We ran PBE0-D3(BJ) on the gas-phase reaction Sb(OH)2 → Sb(OH) + OH and found that its initial-state Sb-O bond length for the ligand that is lost is 1.963 Å, its Wiberg-Mayer bond order to the leaving group (total) is 0.82, its relaxed stretching force constant of the bond being broken is 299 N/m, its Q_Bader(L), L = leaving ligand, reactant geometry is -0.63 e and its De to unrelaxed fragments is 339 kJ/mol.

When the gas-phase reaction Sb(OH) → Sb + OH is calculated with PBE0-D3(BJ), the initial-state Sb-O bond length for the ligand that is lost is 1.969 Å, the Wiberg-Mayer bond order to the leaving group (total) is 0.92, the relaxed stretching force constant of the bond being broken is 315 N/m, the Q_Bader(L), L = leaving ligand, reactant geometry is -0.61 e and the De to unrelaxed fragments is 301 kJ/mol.

When the gas-phase reaction Sb(OSiMe3)3 → Sb(OSiMe3)2 + OSiMe3 is calculated with PBE0-D3(BJ), the initial-state Sb-O bond length for the ligand that is lost is 1.942 Å, the Wiberg-Mayer bond order to the leaving group (total) is 0.72, the relaxed stretching force constant of the bond being broken is 310 N/m, the Q_Bader(L), L = leaving ligand, reactant geometry is -0.66 e and the De to unrelaxed fragments is 404 kJ/mol.

We ran PBE0-D3(BJ) on the gas-phase reaction SbH2(OtBu) → SbH2 + OtBu and found that its initial-state Sb-O bond length for the ligand that is lost is 1.959 Å, its Wiberg-Mayer bond order to the leaving group (total) is 0.78, its relaxed stretching force constant of the bond being broken is 307 N/m, its Q_Bader(L), L = leaving ligand, reactant geometry is -0.62 e and its De to unrelaxed fragments is 273 kJ/mol.

When the gas-phase reaction SbH2(OEt) → SbH2 + OEt is calculated with PBE0-D3(BJ), the initial-state Sb-O bond length for the ligand that is lost is 1.959 Å, the Wiberg-Mayer bond order to the leaving group (total) is 0.78, the relaxed stretching force constant of the bond being broken is 317 N/m, the Q_Bader(L), L = leaving ligand, reactant geometry is -0.62 e and the De to unrelaxed fragments is 280 kJ/mol.

We ran PBE0-D3(BJ) on the gas-phase reaction Sb(OtBu)3 → Sb(OtBu)2 + OtBu and found that its initial-state Sb-O bond length for the ligand that is lost is 1.968 Å, its Wiberg-Mayer bond order to the leaving group (total) is 0.71, its relaxed stretching force constant of the bond being broken is 280 N/m, its Q_Bader(L), L = leaving ligand, reactant geometry is -0.64 e and its De to unrelaxed fragments is 326 kJ/mol.

We ran PBE0-D3(BJ) on the gas-phase reaction SbCl2(OtBu) → SbCl2 + OtBu and found that its initial-state Sb-O bond length for the ligand that is lost is 1.913 Å, its Wiberg-Mayer bond order to the leaving group (total) is 0.84, its relaxed stretching force constant of the bond being broken is 349 N/m, its Q_Bader(L), L = leaving ligand, reactant geometry is -0.59 e and its De to unrelaxed fragments is 308 kJ/mol.